{"compound": "ULa3Rb3S8", "space_group": "R-3m, rhombohedral", "method": "r2SCAN+rVV10", "magnetization M [μB per atom]": 0.13}
{"compound": "RuMoMg2", "space_group": "P4mm, tetragonal", "method": "DFT (r2SCAN)", "wavelength of the reflectance dip [nm]": 650, "reflectivity at the bottom of the spectral dip [%]": 50}
{"compound": "SnIn2Mg3", "space_group": "P4/mmm, tetragonal", "method": "DFT (r2SCAN)", "total DOS at the Fermi energy calculated with SOC [per eV per atom]": 0.36}
{"compound": "FeMo2Te4", "space_group": "P1", "method": "r2SCAN+rVV10", "first-neighbor distance r(Fe–Te) [Å]": 2.61, "closest Mo–Mo contact distance [Å]": 2.64, "first-neighbor distance r(Mo–Te) [Å]": 2.68}